Calculated properties

Fe3Ni5 (Cmmm) was studied in DFT-r2SCAN, where its Fe 3d contribution to N(E<sub>F</sub>) in states per eV per Fe atom equals 0.39 and its Ni 3d contribution to N(E<sub>F</sub>) in states per eV per Ni atom equals 0.44.
Within r2SCAN+rVV10, monoclinic I3IrY3 (P2_1/m, monoclinic) is found to have an Y 4d contribution to N(E<sub>F</sub>) in states per eV per Y atom of 0.67, an Ir 5d contribution to N(E<sub>F</sub>) in states per eV per Ir atom of 0.13 and an I 5p contribution to N(E<sub>F</sub>) in states per eV per I atom of 0.041.
CaMg<sub>3</sub>Ni<sub>8</sub> (R3m) was studied in DFT-r2SCAN, where its Ca 3d contribution to N(E<sub>F</sub>) in states per eV per Ca atom equals 0.29 and its Ni 3d contribution to N(E<sub>F</sub>) in states per eV per Ni atom equals 0.89.
NiRhSn (P4/nmm) was studied in DFT-r2SCAN, where its Ni 3d contribution to N(E<sub>F</sub>) in states per eV per Ni atom equals 0.99, its Rh 4d contribution to N(E<sub>F</sub>) in states per eV per Rh atom equals 0.79, its Sn 5s contribution to N(E<sub>F</sub>) in states per eV per Sn atom equals 0.085 and its Sn 5p contribution to N(E<sub>F</sub>) in states per eV per Sn atom equals 0.26.
Sc2AgIn5 (Pbam) was studied in DFT-r2SCAN, where its Sc 3d contribution to N(E<sub>F</sub>) in states per eV per Sc atom equals 0.74, its Ag 4d contribution to N(E<sub>F</sub>) in states per eV per Ag atom equals 0.053, its In 5s contribution to N(E<sub>F</sub>) in states per eV per In atom equals 0.039 and its In 5p contribution to N(E<sub>F</sub>) in states per eV per In atom equals 0.21.
TaCoNi4 (F-43m) was studied in DFT-r2SCAN, where its Ta 5d contribution to N(E<sub>F</sub>) in states per eV per Ta atom equals 0.49, its Co 3d contribution to N(E<sub>F</sub>) in states per eV per Co atom equals 0.44 and its Ni 3d contribution to N(E<sub>F</sub>) in states per eV per Ni atom equals 0.41.
Ti<sub>6</sub>Fe<sub>5</sub>Ir (Cmmm) was studied in DFT-r2SCAN, where its Ti 3d contribution to N(E<sub>F</sub>) in states per eV per Ti atom equals 0.27, its Fe 3d contribution to N(E<sub>F</sub>) in states per eV per Fe atom equals 0.58 and its Ir 5d contribution to N(E<sub>F</sub>) in states per eV per Ir atom equals 0.16.
Pt<sub>3</sub>IrTe<sub>8</sub> (C2/m) was studied in r2SCAN+rVV10, where its Pt 5d contribution to N(E<sub>F</sub>) in states per eV per Pt atom equals 0.085, its Ir 5d contribution to N(E<sub>F</sub>) in states per eV per Ir atom equals 0.13, its Te 5s contribution to N(E<sub>F</sub>) in states per eV per Te atom equals 0.010 and its Te 5p contribution to N(E<sub>F</sub>) in states per eV per Te atom equals 0.20.
Within DFT-r2SCAN, Ca<sub>2</sub>NbIr<sub>4</sub>Ge<sub>3</sub> (P-4m2) is found to have a Ca 3d contribution to N(E<sub>F</sub>) in states per eV per Ca atom of 0.46, a Nb 4d contribution to N(E<sub>F</sub>) in states per eV per Nb atom of 1.45, an Ir 5d contribution to N(E<sub>F</sub>) in states per eV per Ir atom of 0.59, a Ge 4s contribution to N(E<sub>F</sub>) in states per eV per Ge atom of 0.048 and a Ge 4p contribution to N(E<sub>F</sub>) in states per eV per Ge atom of 0.40.
V<sub>2</sub>W<sub>3</sub>Mo (C2/m) was studied in DFT-r2SCAN, where its V 3d contribution to N(E<sub>F</sub>) in states per eV per V atom equals 0.59, its W 5d contribution to N(E<sub>F</sub>) in states per eV per W atom equals 0.28 and its Mo 4d contribution to N(E<sub>F</sub>) in states per eV per Mo atom equals 0.31.
Within DFT-r2SCAN, Y<sub>2</sub>MnCo<sub>3</sub>Ge<sub>4</sub> (P-4m2) is found to have an Y 4d contribution to N(E<sub>F</sub>) in states per eV per Y atom of 0.47, a Mn 3d contribution to N(E<sub>F</sub>) in states per eV per Mn atom of 0.36, a Co 3d contribution to N(E<sub>F</sub>) in states per eV per Co atom of 0.87, a Ge 4s contribution to N(E<sub>F</sub>) in states per eV per Ge atom of 0.024 and a Ge 4p contribution to N(E<sub>F</sub>) in states per eV per Ge atom of 0.25.
Within DFT-r2SCAN, ZrFeAs (I4/mmm) is found to have a Zr 4d contribution to N(E<sub>F</sub>) in states per eV per Zr atom of 0.55, a Fe 3d contribution to N(E<sub>F</sub>) in states per eV per Fe atom of 0.42, an As 4s contribution to N(E<sub>F</sub>) in states per eV per As atom of 0.011 and an As 4p contribution to N(E<sub>F</sub>) in states per eV per As atom of 0.090.
Y<sub>2</sub>Cu<sub>3</sub>Ga<sub>6</sub> (P-62m) was studied in DFT-r2SCAN, where its Y 4d contribution to N(E<sub>F</sub>) in states per eV per Y atom equals 1.02, its Cu 3d contribution to N(E<sub>F</sub>) in states per eV per Cu atom equals 0.11, its Ga 4s contribution to N(E<sub>F</sub>) in states per eV per Ga atom equals 0.047 and its Ga 4p contribution to N(E<sub>F</sub>) in states per eV per Ga atom equals 0.42.
Within r2SCAN+U, Eu<sub>2</sub>ScMoO<sub>6</sub> (P2<sub>1</sub>/c) is found to have a Eu 5d contribution to N(E<sub>F</sub>) in states per eV per Eu atom of 0.019, a Eu 4f contribution to N(E<sub>F</sub>) in states per eV per Eu atom of 4.39, a Sc 3d contribution to N(E<sub>F</sub>) in states per eV per Sc atom of 0.021, a Mo 4d contribution to N(E<sub>F</sub>) in states per eV per Mo atom of 0.15 and an O 2p contribution to N(E<sub>F</sub>) in states per eV per O atom of 0.084.
Within DFT-r2SCAN, Co2NiZn (P4mm) is found to have a Co 3d contribution to N(E<sub>F</sub>) in states per eV per Co atom of 0.73, a Ni 3d contribution to N(E<sub>F</sub>) in states per eV per Ni atom of 0.54 and a Zn 3d contribution to N(E<sub>F</sub>) in states per eV per Zn atom of 0.012.
Within DFT-r2SCAN, La<sub>21</sub>Mn<sub>8</sub>Si<sub>7</sub>C<sub>12</sub> (Fm-3m) is found to have a La 5d contribution to N(E<sub>F</sub>) in states per eV per La atom of 0.48, a La 4f contribution to N(E<sub>F</sub>) in states per eV per La atom of 0.060, a Mn 3d contribution to N(E<sub>F</sub>) in states per eV per Mn atom of 0.74, a Si 3p contribution to N(E<sub>F</sub>) in states per eV per Si atom of 0.13 and a C 2p contribution to N(E<sub>F</sub>) in states per eV per C atom of 0.13.
SrNbO<sub>3</sub> (Cmcm) was studied in DFT-r2SCAN, where its Sr 4d contribution to N(E<sub>F</sub>) in states per eV per Sr atom equals 0.047, its Nb 4d contribution to N(E<sub>F</sub>) in states per eV per Nb atom equals 0.81 and its O 2p contribution to N(E<sub>F</sub>) in states per eV per O atom equals 0.053.
BaSrRhCu (R3m) was studied in r2SCAN+rVV10, where its Ba 5d contribution to N(E<sub>F</sub>) in states per eV per Ba atom equals 0.35, its Sr 4d contribution to N(E<sub>F</sub>) in states per eV per Sr atom equals 0.24, its Rh 4d contribution to N(E<sub>F</sub>) in states per eV per Rh atom equals 0.46 and its Cu 3d contribution to N(E<sub>F</sub>) in states per eV per Cu atom equals 0.22.
Within DFT-r2SCAN, Mg<sub>3</sub>Zr<sub>2</sub> (R-3m) is found to have a Zr 4d contribution to N(E<sub>F</sub>) in states per eV per Zr atom of 0.86.
TlEuS<sub>2</sub> (R-3m) was studied in r2SCAN+rVV10, where its Tl 6s contribution to N(E<sub>F</sub>) in states per eV per Tl atom equals 0.14, its Tl 6p contribution to N(E<sub>F</sub>) in states per eV per Tl atom equals 0.031, its Eu 5d contribution to N(E<sub>F</sub>) in states per eV per Eu atom equals 0.070, its Eu 4f contribution to N(E<sub>F</sub>) in states per eV per Eu atom equals 1.60 and its S 3p contribution to N(E<sub>F</sub>) in states per eV per S atom equals 0.37.
MnIrGe<sub>2</sub> (C2/m) was studied in DFT-r2SCAN, where its Mn 3d contribution to N(E<sub>F</sub>) in states per eV per Mn atom equals 0.67, its Ir 5d contribution to N(E<sub>F</sub>) in states per eV per Ir atom equals 0.36, its Ge 4s contribution to N(E<sub>F</sub>) in states per eV per Ge atom equals 0.027 and its Ge 4p contribution to N(E<sub>F</sub>) in states per eV per Ge atom equals 0.20.
Within DFT-r2SCAN, Mg<sub>5</sub>GaAl<sub>2</sub> (Cmcm) is found to have a Ga 4s contribution to N(E<sub>F</sub>) in states per eV per Ga atom of 0.11, a Ga 4p contribution to N(E<sub>F</sub>) in states per eV per Ga atom of 0.38 and an Al 3p contribution to N(E<sub>F</sub>) in states per eV per Al atom of 0.42.
CuAgZnAl (P4mm) was studied in DFT-r2SCAN, where its Cu 3d contribution to N(E<sub>F</sub>) in states per eV per Cu atom equals 0.046, its Ag 4d contribution to N(E<sub>F</sub>) in states per eV per Ag atom equals 0.035, its Zn 3d contribution to N(E<sub>F</sub>) in states per eV per Zn atom equals 0.004 and its Al 3p contribution to N(E<sub>F</sub>) in states per eV per Al atom equals 0.24.
Within DFT-r2SCAN, CaAg<sub>4</sub>Si<sub>2</sub> (Cmmm) is found to have a Ca 3d contribution to N(E<sub>F</sub>) in states per eV per Ca atom of 0.28, an Ag 4d contribution to N(E<sub>F</sub>) in states per eV per Ag atom of 0.056 and a Si 3p contribution to N(E<sub>F</sub>) in states per eV per Si atom of 0.40.
Within DFT-r2SCAN, Mo<sub>2</sub>Fe<sub>6</sub>P<sub>3</sub> (Pmmn) is found to have a Mo 4d contribution to N(E<sub>F</sub>) in states per eV per Mo atom of 0.83, a Fe 3d contribution to N(E<sub>F</sub>) in states per eV per Fe atom of 0.62 and a P 3p contribution to N(E<sub>F</sub>) in states per eV per P atom of 0.11.
Within DFT-r2SCAN, ScPt<sub>6</sub>Cu<sub>5</sub> (P2/m) is found to have a Sc 3d contribution to N(E<sub>F</sub>) in states per eV per Sc atom of 0.18, a Pt 5d contribution to N(E<sub>F</sub>) in states per eV per Pt atom of 0.33 and a Cu 3d contribution to N(E<sub>F</sub>) in states per eV per Cu atom of 0.19.
Pd<sub>2</sub>PtAu<sub>8</sub> (C2/m) was studied in DFT-r2SCAN, where its Pd 4d contribution to N(E<sub>F</sub>) in states per eV per Pd atom equals 0.33, its Pt 5d contribution to N(E<sub>F</sub>) in states per eV per Pt atom equals 0.36 and its Au 5d contribution to N(E<sub>F</sub>) in states per eV per Au atom equals 0.082.
Within r2SCAN+rVV10, La<sub>2</sub>YSb<sub>3</sub> (C2/m) is found to have a La 5d contribution to N(E<sub>F</sub>) in states per eV per La atom of 0.094, a La 4f contribution to N(E<sub>F</sub>) in states per eV per La atom of 0.023, an Y 4d contribution to N(E<sub>F</sub>) in states per eV per Y atom of 0.077, a Sb 5s contribution to N(E<sub>F</sub>) in states per eV per Sb atom of 0.00 and a Sb 5p contribution to N(E<sub>F</sub>) in states per eV per Sb atom of 0.074.
MgCuGe (P4/nmm) was studied in DFT-r2SCAN, where its Cu 3d contribution to N(E<sub>F</sub>) in states per eV per Cu atom equals 0.13, its Ge 4s contribution to N(E<sub>F</sub>) in states per eV per Ge atom equals 0.025 and its Ge 4p contribution to N(E<sub>F</sub>) in states per eV per Ge atom equals 0.57.
ScPtGa<sub>4</sub> (Cmcm) was studied in DFT-r2SCAN, where its Sc 3d contribution to N(E<sub>F</sub>) in states per eV per Sc atom equals 0.53, its Pt 5d contribution to N(E<sub>F</sub>) in states per eV per Pt atom equals 0.14, its Ga 4s contribution to N(E<sub>F</sub>) in states per eV per Ga atom equals 0.039 and its Ga 4p contribution to N(E<sub>F</sub>) in states per eV per Ga atom equals 0.17.
Co25Si9 (P-3) was studied in DFT-r2SCAN, where its Co 3d contribution to N(E<sub>F</sub>) in states per eV per Co atom equals 0.91 and its Si 3p contribution to N(E<sub>F</sub>) in states per eV per Si atom equals 0.23.
Co<sub>5</sub>Pt (P-62m) was studied in DFT-r2SCAN, where its Co 3d contribution to N(E<sub>F</sub>) in states per eV per Co atom equals 0.79 and its Pt 5d contribution to N(E<sub>F</sub>) in states per eV per Pt atom equals 0.33.